Simulation summary

According to HSE06-D3(BJ)//r2SCAN+rVV10, HfCl4 adsorbed on a full inhibitor layer of CF3COOH (bound by CF3COOH + OH* → C2O2F3* + H2O; 3.4 per nm²) on amorphous SiO2 surface bearing 4.1 OH groups per nm² (1.45 nm² periodic slab model) (remark: not checked against measurements; one patch of a glass that a learned potential made; the slab has a lower form) has a molecular E_ads, negative for exothermic adsorption of -0.65 eV.
At the HSE06-D3(BJ)//r2SCAN+rVV10 level, H2O adsorbed on a full inhibitor layer of chlorotrimethylsilane (bound by SiMe3Cl + H* → SiC3H9* + HCl; 2.5 per nm²) on amorphous HfO2 surface bearing 6.7 OH groups per nm² (1.19 nm² periodic slab model) (remark: r2SCAN+rVV10 missed its lab check on layers' densities and losses; one patch of a glass that a learned potential made) shows a molecular E_ads, negative for exothermic adsorption of -0.88 eV.
According to HSE06-D3(BJ)//r2SCAN+rVV10, bis(ethylcyclopentadienyl)ruthenium adsorbed on a full inhibitor layer of 3-hexyne (bound by hexyne + H* → C6H11*; 3.0 per nm²), less one molecule per cell, on hydroxylated m-ZrO2(-111) surface (4.5 bridging OH/nm²) (1.33 nm² periodic slab model) (remark: not checked against measurements; the reference layer relaxed to a lower form) has a molecular E_ads, negative for exothermic adsorption of -0.81 eV.
At the rev-vdW-DF2//r2SCAN+rVV10 level, HfCl4 adsorbed on a full inhibitor layer of butanethiol (bound by BuSH → C4H9S* + H*; 5.1 per nm²) on bare C54-TiSi2(001) (1.57 nm² cell) (remark: not checked against measurements; the slab has a lower form) shows a molecular E_ads, negative for exothermic adsorption of -0.36 eV.
According to HSE06-D3(BJ)//r2SCAN+rVV10, H2 adsorbed on amorphous Si3N4 with 4.3 NH2 and 4.3 NH per nm², carrying the product of N-H* + Mo(NMe2)4 → N-Mo(NMe2)3* + HNMe2 (1.16 nm² periodic slab model) (remark: not checked against measurements; one patch of a glass that a learned potential made; the reference surface relaxed to a lower form; the slab has a lower form) has a molecular E_ads, negative for exothermic adsorption of 0.09 eV.
According to optB88-vdW//r2SCAN+rVV10, bis(cyclopentadienyl)dimethylhafnium adsorbed on a full inhibitor layer of bis(dimethylamino)dimethylsilane (bound by SiMe2(NMe2)2 → SiC4H12N* + C2H6N*; 1.3 per nm²), less one molecule per cell, on bare W(110) (1.48 nm² cell) (remark: not checked against measurements) has a molecular E_ads, negative for exothermic adsorption of -1.52 eV.
According to optB88-vdW//r2SCAN+rVV10, BCl3 adsorbed on bare Si0.5Ge0.5(100) in the p(2×2) buckled-dimer reconstruction (1.22 nm² periodic slab model) (remark: not checked against measurements; one random arrangement of the alloy) has a molecular E_ads, negative for exothermic adsorption of -0.50 eV.
According to HSE06-D3(BJ)//r2SCAN+rVV10, H2 adsorbed on amorphous Ta2O5 with 4.7 OH per nm², carrying the product of O-H* + Ru(tmm)(CO)3 → O-Ru(CO)3(tmm·H)* (1.27 nm² cell) (remark: not checked against measurements; one patch of a glass that a learned potential made; the slab has a lower form) has a molecular E_ads, negative for exothermic adsorption of -0.33 eV.
According to rev-vdW-DF2//r2SCAN+rVV10, tricarbonyl(trimethylenemethane)ruthenium adsorbed on a full inhibitor layer of 2,2,6,6-tetramethyl-3,5-heptanedione (enol) (bound by Hthd → C11H19O2* + ½ H2; 1.3 per nm²) on bare Cu(111) (1.48 nm² cell) (remark: not checked against measurements; the inhibitors move aside, over an unknown barrier) has a molecular E_ads, negative for exothermic adsorption of -0.10 eV.
At the optB88-vdW//r2SCAN+rVV10 level, MoO2Cl2 adsorbed on a full inhibitor layer of 3-hexyne (bound by hexyne → C6H9* + ½ H2; 2.8 per nm²) on clean TiN (100) facet (1.78 nm² periodic slab model) (remark: not checked against measurements; its electronic state is in doubt) shows a molecular E_ads, negative for exothermic adsorption of -2.97 eV.
At the rev-vdW-DF2//r2SCAN+rVV10 level, H2O adsorbed on a full inhibitor layer of acetic acid (bound by AcOH + OH* → C2H3O2* + H2O; 4.1 per nm²) on amorphous TiO2 surface bearing 4.1 OH groups per nm² (1.46 nm² periodic slab model) (remark: r2SCAN+rVV10 missed its lab check on layers' densities and losses; includes a rearrangement of the surface; one patch of a glass that a learned potential made) shows a molecular E_ads, negative for exothermic adsorption of -0.67 eV.
According to optB88-vdW//r2SCAN+rVV10, MoO2Cl2 adsorbed on a full inhibitor layer of hexanethiol (bound by HexSH + OH* → C6H13S* + H2O; 4.5 per nm²), less one molecule per cell, on amorphous Al2O3 surface bearing 7.2 OH groups per nm² (1.11 nm² periodic slab model) (remark: not checked against measurements; includes a rearrangement of the surface; one patch of a glass that a learned potential made; the slab has a lower form) has a molecular E_ads, negative for exothermic adsorption of -0.65 eV.
At the r2SCAN+rVV10 level, (cyclopentadienyl)tris(dimethylamido)hafnium adsorbed on a full inhibitor layer of trichloro(propyl)silane (bound by Si(nPr)Cl3 → SiC3H7Cl* + 2 Cl*; 1.3 per nm²) on clean ruthenium (0001) surface (1.57 nm² periodic slab model) (remark: not checked against measurements) shows a molecular E_ads, negative for exothermic adsorption of -2.67 eV.
At the optB88-vdW//r2SCAN+rVV10 level, tetrakis(dimethylamido)hafnium adsorbed on a full inhibitor layer of butylphosphonic acid (bound by BuPO3H2 + OH* → PC4H10O3* + H2O; 5.6 per nm²), less one molecule per cell, on Cu2O(100) slab with 5.6 bridge-bonded OH per nm² (native Cu oxide model) (1.43 nm² periodic slab model) (remark: not checked against measurements; the reference layer relaxed to a lower form) shows a molecular E_ads, negative for exothermic adsorption of -1.01 eV.
At the RPBE//r2SCAN+rVV10 level, tetrakis(dimethylamido)molybdenum adsorbed on clean molybdenum (110) surface (1.12 nm² periodic slab model) (remark: not checked against measurements; the adsorbed molecule has a nearly broken bond) shows a molecular E_ads, negative for exothermic adsorption of -0.33 eV.
At the optB88-vdW//r2SCAN+rVV10 level, MoCl5 adsorbed on a full inhibitor layer of aniline (bound by aniline → aniline*; 1.8 per nm²), less one molecule per cell, on bare Pt(111) (1.67 nm² cell) (remark: not checked against measurements) shows a molecular E_ads, negative for exothermic adsorption of -3.03 eV.
At the rev-vdW-DF2//r2SCAN+rVV10 level, SnCl4 adsorbed on Cl-passivated Si(100)-2×1 with each dimer atom bonded to one Cl (1.18 nm² periodic slab model) (remark: not checked against measurements) shows a molecular E_ads, negative for exothermic adsorption of -0.29 eV.